Simulation summary

(001) FeB-type YNi surface, film thickness 10.8 Å by PBEsol => work function 3.17 eV
zirconium(III) nitride (ZrN), (10-10)-oriented slab, thickness: approx. 8 Å by PBE => work function 3.42 eV